Calculated properties

With HSE, we obtain for AgInSSe (I2<sub>1</sub>2<sub>1</sub>2<sub>1</sub>) a HSE06 hole complexity factor of 1.1, a hole mass m<sub>h</sub> along the lowest-mass direction with the HSE06 hybrid functional of 0.47 m0, a largest principal hole effective mass (HSE06) of 0.93 m0, a minimum same-k energy spacing between the topmost valence band and the next near the valence band maximum in HSE06 of 0.06 eV, an assured valence-band Fermi surface complexity factor N<sub>v</sub>*K* from HSE06 of 1.1 and an assured m*<sub>DOS</sub>,h (HSE06) of 0.76 m0.
Calculations on Sr6CaSn(BO3)6 (R-3) with r²SCAN yield a shear modulus μ of 44 GPa and an E of 111 GPa.
Calculations on Ca<sub>2</sub>Ga<sub>3</sub>Zn (P-6m2) with r²SCAN yield a mean atomic volume of 21.7 Å³/atom.
Calculations on ordered In<sub>0.75</sub>Ga<sub>0.25</sub>P (P-43m) (temperature: 300, mass of: P, mass: 74.9) with Boltzmann equation in r2SCAN+rVV10, with P's mass set to 74.9 yield a directionally averaged κ<sub>L</sub> at 300 K from the r2SCAN phonon BTE with one element's mass altered of 23.22 W/mK, a lattice thermal conductivity along the most conductive direction at 300 K (BTE, r2SCAN, atomic mass of one element changed) of 23.22 W/mK, a lowest directional κ<sub>L</sub> at 300 K (r2SCAN, phonon BTE, mass of one element altered) of 23.22 W/mK, a κ<sub>lat</sub> anisotropy ratio (max/min) at 300 K from the r2SCAN phonon BTE with mass substitution on a single element of 1.00, an orientationally averaged lattice thermal conductivity κ<sub>l</sub> at 300 K with monoisotopic elements and mass substitution on one species (Peierls–Boltzmann equation, r2SCAN) of 23.28 W/mK and a mean phonon Γ/ω at 300 K (r2SCAN BTE, atomic mass of one species altered) of 0.78 %.
With r²SCAN, we obtain for Ac4N3 (R-3m) a ρ<sub>calc</sub> of 9.04 g cm⁻³, a ΔE vs. competing phases of 2 meV atom⁻¹, a cohesive energy of 5.17 eV per atom and a DOS(E<sub>F</sub>) of 0.40 per eV per atom.
With HSE06+D3, we obtain for Ga<sub>2</sub>SbSe<sub>4</sub> (P4/nnc) a mean atomic volume of 24.7 Å³/atom.
Calculations on C<sub>2</sub>TaZr (R-3m) with r²SCAN yield a ρ<sub>calc</sub> of 10.26 g cm⁻³, a ΔE vs. competing phases of -18 meV atom⁻¹, a cohesive energy of 8.09 eV per atom and a DOS(E<sub>F</sub>) of 0.27 per eV per atom.
Calculations on BaGa<sub>2</sub>Se<sub>6</sub>Si (100) (P1) with r²SCAN (remark: may be polar) yield a surface energy σ of 0.48 J m-2.
Calculations on K2NiF4-type CoO<sub>4</sub>Sr<sub>2</sub> with r2SCAN+DMFT at 600 K with no U on the anions, paramagnetic, from the conductivity under 0.5 eV yield an effective plasma frequency ω<sub>p</sub> from the DMFT optical spectral weight below 0.5 eV of 2.24 eV.
With the bands' velocities (r2SCAN, with PBEsol's spin-orbit correction), we obtain for As<sub>2</sub>TeY<sub>3</sub> (P-3m1) a r2SCAN plasma frequency of 3.41 eV.
With r²SCAN, we obtain for Tc<sub>2</sub>TiV (Fm-3m) a bulk modulus B of 243 GPa.
Calculations on CdO<sub>4</sub>Sr<sub>3</sub> (0001) (R-3c) with r²SCAN yield an ionization potential (IP) of 3.31 eV.